Relaxed structures from a DFT study of Mg on Si's site at the perfect screw dislocation in Si (Fd-3m)

They can include metastable forms and reference structures, such as a clean host or a free molecule. Learned potentials proposed many of the starting structures, and made any amorphous part.

The defect in the dipole's cell (MgSi575), relaxed in r2SCAN:
576
Lattice="20.3435 -18.8596 1.9249 19.8426 18.8596 -1.9245 0 0 15.3992" pbc="T T T"
Si 28.891 9.821 -0.948
Si 13.284 8.957 -0.69
Si 26.653 9.091 -0.728
Si 13.28 6.602 -0.628
Si 24.408 13.012 -0.566
Si 17.765 5.874 -0.46
Si 24.438 5.936 -0.53
Si 19.972 9.039 -0.486
Si 15.502 9.768 -0.547
Si 22.193 9.846 -0.528
Si 15.495 12.126 -0.506
Si 22.184 12.204 -0.474
Si 19.983 6.682 -0.448
Si 17.713 12.932 -0.431
Si 17.794 3.52 -0.324
Si 17.68 15.287 -0.291
Si 19.895 16.105 -0.277
Si 15.738 0.361 -0.036
Si 39.033 0.377 0.034
Si 19.838 18.456 -0.027
Si 5.591 0.438 0.084
Si 28.796 0.532 0.328
Si 13.508 -2.812 0.353
Si 26.768 -2.696 0.389
Si 5.484 2.782 0.357
Si 34.519 3.469 0.405
Si 32.299 2.649 0.533
Si 11.322 -3.7 0.642
Si 7.717 3.502 0.604
Si 11.308 -6.018 0.719
Si 7.71 5.876 0.696
Si 29.117 -6.74 0.789
Si 30.018 6.678 0.857
Si 30.024 9.036 0.928
Si 9.056 -6.681 1.048
Si 9.926 6.643 1.042
Si 9.927 9.005 0.957
Si 31.336 -6.007 1.16
Si 31.165 -3.692 1.168
Si 27.745 3.717 1.242
Si 27.76 6.03 1.169
Si 12.161 9.752 1.192
Si 25.544 9.857 1.248
Si 12.205 2.674 1.344
Si 14.412 5.839 1.344
Si 25.542 12.219 1.309
Si 6.758 -2.666 1.382
Si 16.633 6.642 1.439
Si 23.325 6.712 1.409
Si 16.625 8.999 1.395
Si 23.317 9.069 1.38
Si 18.845 9.806 1.438
Si 14.373 12.91 1.407
Si 4.538 -3.486 1.509
Si 25.569 2.808 1.522
Si 14.427 3.481 1.487
Si 21.106 5.905 1.484
Si 18.833 12.161 1.487
Si 21.05 12.968 1.475
Si 33.398 -2.822 1.629
Si 10.285 -0.55 1.6
Si 18.92 2.735 1.634
Si 21.131 3.548 1.612
Si 21.017 15.322 1.617
Si 25.506 0.45 1.832
Si 33.39 -0.464 1.888
Si 16.786 -0.432 1.947
Si 23.346 -0.377 1.902
Si 2.188 0.415 1.916
Si 12.405 0.351 1.877
Si 18.993 0.385 1.896
Si 6.672 -0.342 2.03
Si 35.644 0.342 1.953
Si 19.148 -16.128 2.192
Si 21.361 -15.313 2.206
Si 21.297 -3.538 2.19
Si 16.839 -2.785 2.175
Si 23.516 -2.72 2.222
Si 21.343 -12.958 2.331
Si 19.096 -6.7 2.327
Si 21.316 -5.892 2.331
Si 14.625 -3.588 2.284
Si 27.958 -3.566 2.271
Si 35.641 2.698 2.282
Si 4.361 3.574 2.283
Si 16.882 -12.22 2.377
Si 23.563 -12.159 2.401
Si 16.878 -9.861 2.422
Si 23.562 -9.802 2.426
Si 19.101 -9.057 2.374
Si 14.636 -5.942 2.415
Si 14.657 -13.025 2.473
Si 25.779 -6.653 2.475
Si 10.154 -2.773 2.51
Si 12.416 -9.084 2.625
Si 25.783 -9.004 2.558
Si 12.42 -6.737 2.63
Si 28.019 -5.891 2.642
Si 31.158 3.489 2.582
Si 8.813 2.863 2.651
Si 31.157 5.854 2.707
Si 8.708 0.558 2.929
Si 28.808 0.625 2.883
Si 28.894 9.832 2.908
Si 7.933 -5.864 3.041
Si 11.061 5.843 3.036
Si 32.504 -6.758 3.12
Si 28.893 2.925 3.086
Si 7.944 -3.496 3.157
Si 11.062 3.478 3.177
Si 13.286 6.628 3.227
Si 26.664 6.724 3.164
Si 13.279 8.989 3.168
Si 26.662 9.08 3.152
Si 24.442 5.937 3.33
Si 15.503 9.778 3.304
Si 22.19 9.84 3.319
Si 15.495 12.135 3.344
Si 24.404 13.002 3.273
Mg 30.146 -2.578 3.384
Si 17.758 5.867 3.387
Si 19.978 6.677 3.398
Si 19.969 9.034 3.361
Si 22.182 12.197 3.373
Si 17.712 12.941 3.42
Si 34.672 -3.593 3.482
Si 3.385 -2.718 3.491
Si 15.567 2.694 3.468
Si 17.783 3.511 3.52
Si 24.462 3.582 3.451
Si 36.896 -2.784 3.566
Si 22.253 2.769 3.556
Si 17.677 15.298 3.558
Si 19.892 16.108 3.575
Si 26.785 -0.324 3.69
Si 3.236 -0.378 3.829
Si 20.112 -0.401 3.847
Si 36.854 -0.43 3.813
Si 15.608 0.353 3.821
Si 22.303 0.417 3.819
Si 19.823 18.459 3.844
Si 13.382 -0.461 3.924
Si 5.402 0.435 3.901
Si 39.066 0.384 3.851
Si 32.468 0.397 3.951
Si 22.492 -16.094 4.104
Si 18.02 -15.352 4.149
Si 17.964 -3.569 4.113
Si 20.178 -2.753 4.085
Si 17.981 -5.922 4.245
Si 24.738 -3.483 4.174
Si 13.492 -2.805 4.202
Si 27.021 -2.661 4.231
Si 5.472 2.793 4.208
Si 18.005 -12.991 4.28
Si 24.691 -12.931 4.329
Si 20.227 -12.182 4.265
Si 20.227 -9.822 4.301
Si 22.452 -9.016 4.337
Si 15.761 -6.723 4.326
Si 22.456 -6.653 4.277
Si 34.537 3.522 4.266
Si 13.543 -12.233 4.443
Si 15.762 -9.079 4.363
Si 24.687 -5.844 4.365
Si 30.317 -0.271 4.432
Si 32.327 2.721 4.421
Si 26.915 -12.148 4.497
Si 13.543 -9.882 4.503
Si 26.922 -9.79 4.503
Si 11.259 -3.525 4.456
Si 7.658 3.683 4.489
Si 11.266 -5.899 4.555
Si 7.673 6.003 4.559
Si 29.151 -9.024 4.743
Si 29.17 -6.656 4.66
Si 30.024 6.656 4.7
Si 9.936 9.029 4.804
Si 30.022 9.019 4.771
Si 9.05 -6.665 4.907
Si 9.924 6.669 4.883
Si 31.424 -5.989 5.033
Si 27.806 5.896 5.045
Si 27.818 3.524 5.148
Si 12.168 9.766 5.074
Si 25.529 9.878 5.095
Si 31.58 -3.679 5.183
Si 6.767 -2.696 5.202
Si 12.215 2.644 5.22
Si 14.411 5.826 5.19
Si 16.626 8.997 5.243
Si 23.311 9.07 5.231
Si 25.526 12.23 5.163
Si 4.544 -3.502 5.346
Si 14.435 3.464 5.34
Si 21.099 5.908 5.332
Si 16.632 6.638 5.29
Si 23.316 6.712 5.259
Si 18.847 9.805 5.287
Si 18.838 12.163 5.334
Si 14.386 12.914 5.271
Si 21.058 12.972 5.323
Si 8.688 0.529 5.45
Si 25.592 2.785 5.373
Si 33.692 -2.797 5.484
Si 18.911 2.736 5.478
Si 21.123 3.552 5.456
Si 21.029 15.329 5.463
Si 25.706 0.438 5.648
Si 6.568 -0.373 5.734
Si 16.784 -0.437 5.747
Si 23.482 -0.371 5.744
Si 18.973 0.384 5.718
Si 33.663 -0.432 5.754
Si 2.189 0.414 5.812
Si 35.826 0.376 5.804
Si 12.301 0.32 5.871
Si 19.161 -16.124 6.034
Si 21.334 -3.528 6.025
Si 16.832 -2.786 6.011
Si 21.374 -15.314 6.05
Si 14.62 -3.595 6.126
Si 23.568 -2.716 6.055
Si 35.681 2.719 6.123
Si 4.357 3.572 6.138
Si 21.356 -12.957 6.178
Si 16.895 -12.196 6.229
Si 19.11 -9.043 6.225
Si 19.106 -6.688 6.177
Si 21.329 -5.882 6.179
Si 14.676 -12.989 6.334
Si 23.576 -12.153 6.25
Si 16.889 -9.842 6.273
Si 23.575 -9.795 6.276
Si 25.808 -6.645 6.333
Si 14.635 -5.948 6.254
Si 28.086 -3.493 6.343
Si 12.41 -9.086 6.447
Si 25.803 -9.01 6.404
Si 12.41 -6.729 6.431
Si 8.821 2.751 6.355
Si 28.035 -5.857 6.517
Si 10.16 -2.884 6.503
Si 31.135 3.49 6.457
Si 31.14 5.857 6.569
Si 10.266 -0.579 6.777
Si 30.378 -0.519 6.816
Si 28.891 9.818 6.75
Si 7.915 -5.86 6.899
Si 30.317 -2.852 6.936
Si 11.044 5.842 6.875
Si 32.51 -6.742 7.007
Si 7.911 -3.496 7.037
Si 11.03 3.474 6.996
Si 26.653 6.734 6.967
Si 13.29 8.95 7.011
Si 26.655 9.081 6.974
Si 28.925 2.763 7.095
Si 13.283 6.597 7.074
Si 24.405 13.011 7.135
Si 17.765 5.875 7.239
Si 24.441 5.927 7.168
Si 19.971 9.04 7.214
Si 15.506 9.766 7.156
Si 22.192 9.847 7.172
Si 15.503 12.124 7.195
Si 22.182 12.206 7.228
Si 3.405 -2.72 7.333
Si 15.584 2.7 7.325
Si 24.457 3.569 7.291
Si 19.983 6.683 7.251
Si 17.721 12.932 7.272
Si 34.776 -3.593 7.38
Si 22.245 2.765 7.394
Si 17.793 3.52 7.374
Si 17.723 15.287 7.429
Si 19.923 16.106 7.436
Si 36.961 -2.778 7.462
Si 22.294 0.41 7.617
Si 32.424 0.351 7.649
Si 13.571 -0.456 7.741
Si 3.365 -0.377 7.686
Si 20.088 -0.404 7.669
Si 26.681 -0.363 7.7
Si 36.878 -0.426 7.712
Si 15.737 0.359 7.661
Si 39.064 0.392 7.728
Si 19.849 18.458 7.674
Si 5.591 0.438 7.782
Si 20.179 -2.754 7.914
Si 22.487 -16.091 7.964
Si 18.047 -15.33 7.995
Si 17.961 -3.564 7.95
Si 13.504 -2.814 8.049
Si 18.02 -12.977 8.127
Si 20.238 -12.175 8.111
Si 20.231 -9.82 8.148
Si 22.449 -6.661 8.128
Si 17.974 -5.919 8.091
Si 24.672 -3.502 8.052
Si 28.775 0.566 8.078
Si 5.484 2.783 8.055
Si 34.535 3.487 8.107
Si 24.692 -12.931 8.187
Si 15.757 -9.077 8.213
Si 22.452 -9.017 8.184
Si 15.752 -6.721 8.176
Si 24.672 -5.86 8.212
Si 26.896 -2.693 8.164
Si 32.318 2.675 8.245
Si 13.53 -12.221 8.297
Si 11.318 -3.702 8.34
Si 7.717 3.503 8.301
Si 26.908 -12.131 8.394
Si 13.528 -9.858 8.352
Si 26.915 -9.779 8.38
Si 11.307 -6.02 8.417
Si 7.711 5.878 8.392
Si 29.158 -6.671 8.513
Si 29.151 -9.035 8.6
Si 30.017 6.677 8.557
Si 30.023 9.035 8.628
Si 9.054 -6.683 8.747
Si 9.927 6.644 8.739
Si 9.928 9.007 8.653
Si 31.368 -5.897 8.878
Si 27.763 6.015 8.88
Si 12.162 9.75 8.886
Si 25.545 9.854 8.947
Si 31.362 -3.519 8.983
Si 12.205 2.671 9.04
Si 27.755 3.696 8.956
Si 14.414 5.83 9.042
Si 25.542 12.218 9.009
Si 6.753 -2.667 9.084
Si 16.633 6.641 9.141
Si 23.325 6.708 9.105
Si 16.625 8.999 9.098
Si 23.318 9.066 9.078
Si 18.844 9.805 9.142
Si 14.375 12.908 9.108
Si 4.531 -3.487 9.212
Si 25.571 2.798 9.225
Si 14.428 3.475 9.187
Si 21.106 5.902 9.181
Si 18.83 12.161 9.193
Si 21.048 12.968 9.18
Si 33.591 -2.798 9.27
Si 10.283 -0.552 9.299
Si 18.919 2.734 9.33
Si 21.131 3.545 9.307
Si 21.018 15.321 9.337
Si 25.498 0.437 9.528
Si 33.498 -0.453 9.57
Si 16.785 -0.433 9.643
Si 23.335 -0.379 9.602
Si 12.405 0.348 9.575
Si 2.195 0.416 9.617
Si 18.992 0.383 9.59
Si 35.714 0.366 9.646
Si 6.668 -0.343 9.73
Si 19.162 -16.116 9.891
Si 21.372 -15.304 9.905
Si 21.286 -3.54 9.878
Si 16.838 -2.786 9.863
Si 23.495 -2.723 9.906
Si 21.351 -12.949 10.03
Si 19.094 -6.699 10.024
Si 21.312 -5.894 10.026
Si 14.624 -3.589 9.977
Si 35.66 2.711 9.982
Si 4.361 3.57 9.982
Si 16.888 -12.212 10.076
Si 23.57 -12.149 10.1
Si 16.881 -9.856 10.121
Si 23.57 -9.791 10.126
Si 19.102 -9.054 10.072
Si 14.635 -5.943 10.112
Si 14.665 -13.012 10.173
Si 25.794 -6.629 10.185
Si 28.049 -3.492 10.222
Si 10.153 -2.774 10.209
Si 12.416 -9.086 10.325
Si 25.79 -8.985 10.259
Si 12.419 -6.738 10.329
Si 8.811 2.86 10.348
Si 31.154 3.494 10.281
Si 28.029 -5.861 10.367
Si 31.152 5.857 10.41
Si 8.706 0.556 10.629
Si 28.782 0.584 10.558
Si 28.893 9.833 10.607
Si 7.933 -5.865 10.74
Si 11.06 5.835 10.73
Si 32.508 -6.759 10.798
Si 28.902 2.89 10.809
Si 7.943 -3.497 10.857
Si 30.244 -2.761 10.911
Si 11.061 3.471 10.873
Si 13.286 6.617 10.923
Si 26.662 6.723 10.865
Si 13.28 8.976 10.855
Si 26.662 9.08 10.852
Si 24.44 5.936 11.028
Si 15.498 9.776 11.008
Si 22.191 9.838 11.018
Si 15.482 12.135 11.05
Si 24.404 13.003 10.972
Si 24.457 3.582 11.147
Si 17.759 5.865 11.087
Si 19.978 6.674 11.097
Si 19.97 9.031 11.061
Si 22.183 12.195 11.074
Si 17.701 12.939 11.128
Si 34.707 -3.596 11.185
Si 3.385 -2.719 11.202
Si 15.568 2.691 11.168
Si 17.783 3.508 11.219
Si 36.917 -2.786 11.281
Si 22.247 2.77 11.255
Si 17.647 15.294 11.286
Si 19.871 16.104 11.296
Si 26.748 -0.329 11.413
Si 3.232 -0.38 11.534
Si 20.102 -0.401 11.545
Si 36.877 -0.432 11.517
Si 15.61 0.35 11.52
Si 22.291 0.419 11.516
Si 13.383 -0.462 11.623
Si 5.4 0.431 11.604
Si 32.493 0.36 11.598
Si 39.081 0.384 11.556
Si 19.815 18.454 11.556
Si 22.494 -16.094 11.804
Si 18.034 -15.342 11.85
Si 17.949 -3.571 11.805
Si 20.156 -2.754 11.769
Si 17.975 -5.925 11.942
Si 24.622 -3.493 11.892
Si 13.495 -2.805 11.899
Si 30.371 -0.545 11.854
Si 5.469 2.788 11.908
Si 18.01 -12.986 11.98
Si 24.687 -12.936 12.027
Si 20.23 -12.181 11.965
Si 20.222 -9.824 12
Si 22.444 -9.022 12.035
Si 15.757 -6.725 12.025
Si 22.436 -6.664 11.976
Si 26.835 -2.669 11.983
Si 34.519 3.491 11.967
Si 13.541 -12.236 12.144
Si 15.76 -9.081 12.062
Si 24.656 -5.855 12.062
Si 32.296 2.687 12.114
Si 26.91 -12.159 12.195
Si 13.541 -9.884 12.204
Si 26.91 -9.805 12.199
Si 11.261 -3.525 12.155
Si 7.655 3.674 12.188
Si 11.267 -5.899 12.254
Si 7.667 5.991 12.257
Si 29.138 -9.057 12.445
Si 29.14 -6.699 12.356
Si 30.019 6.66 12.4
Si 9.926 8.998 12.498
Si 30.021 9.022 12.472
Si 9.051 -6.664 12.606
Si 9.921 6.645 12.581
Si 31.388 -6.034 12.703
Si 27.802 5.898 12.747
Si 31.4 -3.714 12.755
Si 12.156 9.738 12.755
Si 25.528 9.883 12.792
Si 6.771 -2.697 12.904
Si 12.215 2.643 12.92
Si 27.811 3.524 12.85
Si 14.411 5.825 12.89
Si 16.625 8.995 12.943
Si 23.312 9.07 12.929
Si 25.528 12.233 12.861
Si 4.548 -3.501 13.05
Si 14.436 3.463 13.04
Si 21.098 5.907 13.031
Si 16.633 6.636 12.989
Si 23.315 6.714 12.957
Si 18.847 9.803 12.986
Si 18.836 12.161 13.034
Si 14.354 12.907 12.977
Si 21.057 12.971 13.023
Si 33.572 -2.815 13.111
Si 25.578 2.798 13.076
Si 8.688 0.528 13.15
Si 18.91 2.735 13.178
Si 21.12 3.552 13.157
Si 21.027 15.327 13.167
Si 33.649 -0.456 13.432
Si 6.569 -0.374 13.436
Si 16.782 -0.437 13.449
Si 23.457 -0.368 13.447
Si 18.971 0.383 13.419
Si 25.68 0.456 13.355
Si 2.182 0.408 13.52
Si 35.816 0.358 13.496
Si 12.303 0.319 13.57
Si 19.164 -16.126 13.736
Si 21.267 -3.535 13.726
Si 16.832 -2.786 13.713
Si 23.471 -2.716 13.75
Si 21.375 -15.318 13.752
Si 14.62 -3.594 13.827
Si 35.67 2.701 13.823
Si 4.351 3.562 13.839
Si 21.352 -12.962 13.878
Si 16.884 -12.212 13.929
Si 23.571 -12.163 13.95
Si 19.1 -9.053 13.925
Si 19.091 -6.697 13.878
Si 21.309 -5.89 13.877
Si 14.662 -13.012 14.033
Si 16.879 -9.855 13.974
Si 23.562 -9.808 13.974
Si 25.776 -6.67 14.023
Si 14.635 -5.948 13.955
Si 27.969 -3.517 14
Si 12.41 -9.085 14.148
Si 25.788 -9.031 14.101
Si 12.411 -6.729 14.132
Si 8.821 2.75 14.057
Si 27.996 -5.885 14.204
Si 10.166 -2.883 14.203
Si 31.122 3.487 14.154
Si 31.135 5.856 14.266
Si 30.349 -0.587 14.377
Si 10.268 -0.578 14.477
Si 7.917 -5.86 14.599
Si 30.199 -2.904 14.561
Si 11.043 5.838 14.578
Si 32.495 -6.777 14.675
Si 7.917 -3.496 14.737
Si 11.031 3.471 14.698
Si 26.648 6.748 14.662
Si 28.916 2.757 14.796
Si 3.404 -2.72 15.034
Si 15.584 2.702 15.027
Si 24.451 3.582 14.994
Si 34.601 -3.6 15.078
Si 22.241 2.77 15.096
Si 36.844 -2.79 15.167
Si 32.377 0.315 15.302
Si 22.288 0.417 15.324
Si 13.572 -0.454 15.442
Si 3.365 -0.378 15.389
Si 20.083 -0.402 15.374
Si 36.833 -0.438 15.424
Si 26.667 -0.347 15.395
Si 20.164 -2.753 15.631
Si 22.481 -16.099 15.667
Si 18.037 -15.342 15.694
Si 17.951 -3.565 15.661
Si 24.576 -3.525 15.716
Si 18.012 -12.988 15.827
Si 20.23 -12.185 15.811
Si 20.221 -9.83 15.848
Si 22.429 -6.674 15.825
Si 17.971 -5.921 15.795
Si 24.682 -12.944 15.887
Si 15.755 -9.081 15.914
Si 22.442 -9.029 15.884
Si 15.75 -6.724 15.878
Si 24.65 -5.878 15.905
Si 13.526 -12.227 15.996
Si 26.897 -12.153 16.093
Si 13.526 -9.862 16.052
Si 26.895 -9.808 16.076
Si 29.131 -9.087 16.293
